Simulation summary

Q: What does r2SCAN meta-GGA give for ε-dititanium nitride (P4$_2$/mnm)?
A: The bulk modulus is 217 GPa.

Task: estimate the r2SCAN+U result for NiRe2O8 (P213).
Answer: bulk modulus 54 GPa

Task: estimate the r2SCAN+rVV10 result for lanthanum cerate (Fd$\bar{3}$m).
Answer: bulk modulus 144 GPa

Task: estimate the r2SCAN meta-GGA result for ReTi$_{15}$Mg$_4$N$_{20}$ (P4/m).
Answer: bulk modulus 278 GPa

Q: What does r2SCAN+rVV10 give for In3AlSb4 (P-43m)?
A: The bulk modulus is 49 GPa.

Task: estimate the r2SCAN+rVV10 result for Tl(OH)F$_2$·H$_2$O (Cm).
Answer: bulk modulus 70 GPa

Q: What does r2SCAN meta-GGA give for Zr$_3$GeO$_8$ (I$\bar{4}$2m)?
A: The bulk modulus is 219 GPa.

Task: estimate the r2SCAN meta-GGA result for Au$_5$Ni$_3$Ca$_8$ (Cmm2).
Answer: bulk modulus 51 GPa